Task: estimate the ωB97M-V/C-PCM//B3LYP-D4 result for Si–O bond cleavage in Si(OH)₃-OSi(OH)₃ (a cluster model of SiO₂) by HF in aqueous solution (2 additional explicit H₂O, etchant at 1 mol L⁻¹, associative reaction path) (remark: this method missed its lab check).
Answer: Gibbs free energy of association of the separated reactants into the reactant complex at 25 °C 19.6 kJ/mol, ΔG‡(TS1) vs. separated reactants (Si–F formation + H transfer, 25 °C) 65.2 kJ/mol, free energy of intermediate 1 (adduct) at 25 °C with respect to the separated reactants 46.6 kJ/mol, Gibbs energy ΔG of the 2nd intermediate (addition complex) relative to the infinitely separated reactants at 25 °C 36.8 kJ/mol, Gibbs free energy change from the isolated reactants to transition state 3 (silicon–oxygen bond scission) at 25 °C 37.8 kJ/mol and Gibbs free energy change from the separated reactants to the product complex at 25 °C 8.9 kJ/mol

Q: What does ωB97M-V/SMD//B3LYP-D4 give for the reaction in which Br₂ in water oxidizes the aluminum–phosphorus bond of the AlP model cluster Al(OH)₂(H₂O)-PH₂ (reactants plus 3 explicit H2O, etchant conc. 1 M, multistep oxidative route) (remark: this method missed its lab check; includes the metal's uptake of water; the metal may hold too few waters)?
A: The Gibbs free energy of association of the separated reactants into the reactant complex at 25 °C is 4.3 kJ/mol, the Gibbs energy of the intermediate relative to the separated reactants (with the bond whole and no new group other than water on the metal after the oxidant has split, 25 °C) is -198.7 kJ/mol and the Gibbs free energy change from the separated reactants to the product complex at 25 °C is -345.5 kJ/mol.

Task: estimate the ωB97M-V/SMD//B3LYP-D4 result for F⁻-mediated splitting of AlCl₂(H₂O)-NHAl(OH)₂(H₂O) (AlN model cluster) at its Al–N bond under aqueous conditions (3 additional explicit H₂O, etchant at 1 mol L⁻¹, path starting with binding of the new group at the metal center) (remark: this method missed its lab check; includes the metal's uptake of water; the metal may hold too few waters; forms with a further bridge, which can be much lower, were left out).
Answer: Gibbs free energy of association of the separated reactants into the reactant complex at 25 °C -23.1 kJ/mol, G_rel of the 1st TS (Al–F formation with 2-fold H transfer, 25 °C, separated reactants as reference) 14.3 kJ/mol, ΔG of the intermediate vs. separated reactants (bond intact, new ligand other than H2O on the metal, 25 °C) -48.9 kJ/mol, Gibbs free energy change ΔG on going from the separated reactants to the second TS (Al–N scission) at 25 °C 9.1 kJ/mol and Gibbs free energy change from the separated reactants to the product complex at 25 °C -72.4 kJ/mol

Q: What does ωB97M-V/C-PCM//B3LYP-D4 give for the reaction in water of the HF₂⁻ anion with the silicon nitride model compound Si(NH₂)₂(OH)-NHSiH₃ to break the Si–N bond (6 additional explicit H₂O, etchant at 1 mol L⁻¹, associative reaction path) (remark: this method missed its lab check)?
A: The Gibbs free energy of association of the separated reactants into the reactant complex at 25 °C is 20.4 kJ/mol, the G_rel of the 1st TS (forming Si–F bond, 25 °C, zero at separated reactants) is 37.8 kJ/mol, the free energy of intermediate 1 (adduct) at 25 °C with respect to the separated reactants is -26.4 kJ/mol, the Gibbs free energy change from the isolated reactants to the second transition state (involving 3 H transfers) at 25 °C is 50.2 kJ/mol, the Gibbs energy ΔG of the 2nd intermediate (addition complex) relative to the infinitely separated reactants at 25 °C is 31.1 kJ/mol and the Gibbs free energy change from the isolated reactants to transition state 3 (silicon–nitrogen bond scission) at 25 °C is 31.3 kJ/mol.

Q: What does ωB97M-V/SMD//B3LYP-D4 give for the reaction in water of the HF₂⁻ anion with the silicon nitride model compound Si(NH₂)₃-NH₂ to break the Si–N bond (no additional explicit waters, 1 M etchant, associative pathway) (remark: this method missed its lab check; with so few waters the separated reactants lie too high, so the etchant seems too reactive)?
A: The Gibbs free energy of association of the separated reactants into the reactant complex at 25 °C is 19.9 kJ/mol, the G_rel of the 1st TS (forming Si–F bond, 25 °C, zero at separated reactants) is 67.2 kJ/mol, the free energy of intermediate 1 (adduct) at 25 °C with respect to the separated reactants is 2.0 kJ/mol, the Gibbs energy ΔG of the 2nd intermediate (addition complex) relative to the infinitely separated reactants at 25 °C is 2.6 kJ/mol, the Gibbs free energy change ΔG on going from the separated reactants to the second TS (Si–N scission) at 25 °C is 24.2 kJ/mol and the Gibbs free energy change from the separated reactants to the product complex at 25 °C is -42.6 kJ/mol.

Task: estimate the ωB97M-V/SMD//B3LYP-D4 result for the aqueous cleavage of the Si-Ge bond of SiH2(GeH3)-GeH3 (a cluster model of SiGe) by HF (2 further explicit waters, etchant at 1 mol/L, associative path) (remark: this method missed its lab check).
Answer: Gibbs free energy of association of the separated reactants into the reactant complex at 25 °C 27.8 kJ/mol, G_rel of the 1st TS (Si–F formation with 2-fold H transfer, 25 °C, separated reactants as reference) 105.4 kJ/mol, Gibbs free energy of the intermediate (adduct) relative to the separated reactants at 25 °C 99.2 kJ/mol, Gibbs free energy of TS2 (Si–Ge bond cleavage with H transfer) relative to the separated reactants at 25 °C 104.7 kJ/mol and Gibbs free energy change from the separated reactants to the product complex at 25 °C -39.2 kJ/mol

Q: What does ωB97M-V/SMD//B3LYP-D4 give for water-induced Sn–O bond scission in aqueous SnF₃-OSn(OH)₃ (a molecular model of SnO₂) (pure-water hydrolysis, 3 explicit water molecules added) (remark: this method missed its lab check; includes the metal's uptake of water; the metal may hold too few waters; forms with a further bridge, which can be much lower, were left out)?
A: The Gibbs free energy of association of the separated reactants into the reactant complex at 25 °C is -173.3 kJ/mol, the ΔG‡ (Sn–O cleavage, 25 °C, vs. separated reactants) is -108.5 kJ/mol and the Gibbs free energy change from the separated reactants to the product complex at 25 °C is -139.9 kJ/mol.

Task: estimate the PBE0-D3(BJ)/SMD//B3LYP-D4 result for Ge–Si bond cleavage in GeH₃-SiH₃ (SiGe cluster model) by HF₂⁻ and NH₄⁺ in aqueous solution (microsolvated by 3 additional H2O, c(preassociated etchant) = 1 mol/L, direct path without an adduct) (remark: this method missed its lab check).
Answer: Gibbs free energy of association of the separated reactants into the reactant complex at 25 °C 29.4 kJ/mol, ΔG_TS vs. isolated reactants (Ge–F formation + Ge–Si scission + H transfer, T = 25 °C) 163.0 kJ/mol and Gibbs free energy change from the separated reactants to the product complex at 25 °C 32.7 kJ/mol